First-principles data

## Sc$_{2}$Co$_{12}$B$_{7}$ (#174)
r2SCAN results
V/N: 9.4 Å^3/atom